[HISS] O_N substitutional at an N dangling-bond site with two Si and one Ga neighbour, near a Si3N4/polar-face Al0.25Ga0.75N interface, 1.3 Å into the amorphous Si3N4 from interface 1, the metal face, (0001), of Al0.25Ga0.75N against Si3N4 (remark: one site in one model; not checked against measurements): passivation reaction energy (negative if exothermic) exchanging atoms with O2 molecules and N2 molecules (Fermi level at mid-gap of Al0.25Ga0.75N) = -3.45 eV